DFT results

SrB6 [Pm-3m], (110) surface, 5.9 Å film / SCAN (remark: doubtful: it includes the strain energy of another functional's geometry) / surface energy 3.01 J/m2
(110)-oriented RuNiAl3 surface [#107], 6.5 Å thick film / r²SCAN (remark: doubtful: it includes the strain energy of another functional's geometry) / surface energy 1.75 J/m2
(11-20)-oriented MgPbO3 surface [#161], 5.4 Å thick film / LDA (remark: doubtful: it includes the strain energy of another functional's geometry) / surface energy 1.49 J/m2
(100)-oriented W2Mo3 surface [#12], 3.5 Å thick film / PBE (remark: doubtful: it includes the strain energy of another functional's geometry) / surface energy 3.12 J/m2